Calculated properties

TiAlMoNi (Cmm2, no. 35); SG4 (remark: doubtful: the cell and its end members may not have kept one structure); energy of mixing ΔE_mix (reference states: Ti2MoNi and Al2MoNi, both in space group P4/mmm): -3.872 meV/atom